First-principles data

r²SCAN shifted to the HSE06 gap + spin-orbit coupling run on LiYI4 in C2/m finished: onset of direct absorption at 1 per μm = 3.69 eV, computed onset above band gap = 0.93 eV, onset of direct absorption at 10 per μm = 4.02 eV, direct absorption at 589 nm = 0.00 per μm, efficiency of an ideal solar cell 0.5 μm thick by direct absorption = 2.8 %
r²SCAN+U shifted to the HSE06 gap run on tetragonal CsAcW2O7 (cesium actinium tungsten oxide) in P4/mmm, #123 finished: computed onset above band gap = 0.44 eV, onset of direct absorption at 10 per μm = 2.92 eV, direct absorption at 589 nm = 1.4 per μm, efficiency of an ideal solar cell 0.5 μm thick by direct absorption = 15.7 %
r2SCAN run on cubic Nb-Pd-Au compound Nb6PdAu in Pm-3, #200 finished: nearest neighbours (Nb–Nb) = 2.57 Å, nearest neighbours (Nb–Pd) = 2.90 Å, nearest neighbours (Nb–Au) = 2.91 Å
r2SCAN run on monoclinic TaV5C3 (tantalum vanadium carbide) in C2/m, #12 finished: colour CIELAB (L*) = 78, colour CIELAB (a*) = -2, colour CIELAB (b*) = 1, colour CIELAB (C*) = 2